DFT results

Ge5O(AsO4)6 (R-3) by r2SCAN+rVV10 → net spin moment 0.00 Bohr magnetons per atom
NaHf2N3 (Fddd, no. 70) by r²SCAN → net spin moment 0.00 Bohr magnetons per atom
Zn8Be8Ge15OsN32 (P-4) by B3LYP → net spin moment 0.00 Bohr magnetons per atom
Sc2Ni4Al3 (Cmce) by r²SCAN → net spin moment 0.00 Bohr magnetons per atom
Re2P (Pnma) by r²SCAN → net spin moment 0.00 Bohr magnetons per atom
Ca3Fe2Hf2SiO12 (I41/acd) by r2SCAN+U → net spin moment 0.00 Bohr magnetons per atom
TiTaSi4 (F222) by r²SCAN → net spin moment 0.00 Bohr magnetons per atom
ThAl3 (P6_3/mmc, no. 194) by r²SCAN → net spin moment 0.00 Bohr magnetons per atom
Ti2GaGeC (Pnma) by r²SCAN → net spin moment 0.00 Bohr magnetons per atom
Ca2CuAsTe (P63/mmc) by r2SCAN+rVV10 → net spin moment 0.00 Bohr magnetons per atom
AgZnBeAlTe4 (P222, no. 16) by r2SCAN+rVV10 → net spin moment 0.00 Bohr magnetons per atom
BaLa2Ni3Sn6 (Cmcm, no. 63) by r²SCAN → net spin moment 0.00 Bohr magnetons per atom
V2WRe4Al (I4/mmm, no. 139) by r²SCAN → net spin moment 0.00 Bohr magnetons per atom
Ni3GeV4O16 (P2/m, no. 10) by r2SCAN+U (remark: the magnetic order is undecided) → net spin moment 0.00 Bohr magnetons per atom
stannite Cu2HgSiTe4 (I-42m) by r²SCAN → net spin moment 0.00 Bohr magnetons per atom
La2RuVO6 (P2_1/c, no. 14) by r²SCAN → net spin moment 0.10 Bohr magnetons per atom
LuV2O6 (P-1, no. 2) by HSE → net spin moment 0.00 Bohr magnetons per atom
Ca3Nb4O12F2 (C2/c) by r²SCAN → net spin moment 0.00 Bohr magnetons per atom
TaV2O6 (P42/mnm) by r2SCAN+U → net spin moment 0.33 Bohr magnetons per atom
In32Sn7TeS32 (P1, no. 1) by HSEsol → net spin moment 0.00 Bohr magnetons per atom
clinoenstatite (magnesium metasilicate) by HSE → net spin moment 0.00 Bohr magnetons per atom
GeSi15C16 (P3m1) by r2SCAN+rVV10 → net spin moment 0.00 Bohr magnetons per atom
bismuth sodium titanate (Pmc2_1, no. 26) by r2SCAN+U → net spin moment 0.00 Bohr magnetons per atom
SnAs2O5 (C2/c, no. 15) by r²SCAN → net spin moment 0.00 Bohr magnetons per atom